Formula  Space group  System  Method  Remark  Result
tetragonal C₂₄H₂₀Si  P4̄2₁c, #114  -0.5% isotropic strain within the (110) plane  r2SCAN+D3(BJ)  -  orientationally averaged effective hole mass (harmonic average) 2.646 m₀; E_strain 0.019 meV/atom; average in-plane stress (tensile positive) -0.066 GPa
CsLuZnF6  P312  -  DFT-r2SCAN  doubtful  orientationally averaged effective hole mass (harmonic average) 7.228 m₀
rhombohedral Mg₂Zn₃S₂Te₃  R3m, #160  [11̄00] axis strained uniaxially by -3%  DFT-r2SCAN  -  orientationally averaged effective hole mass (harmonic average) 0.325 m₀; E_strain 4.770 meV/atom; uniaxial stress (tension positive) -1.867 GPa
tetragonal AgBGeO₄  I4̄, #82  -  DFT-PBEsol  doubtful  orientationally averaged effective hole mass (harmonic average) 2.985 m₀